Simulation summary

Crystal, Symmetry, Method, Electrical resistivity at 300 K [μΩ cm]
TiHf2NbC4, Pmm2, DFT-PBEsol, 17.7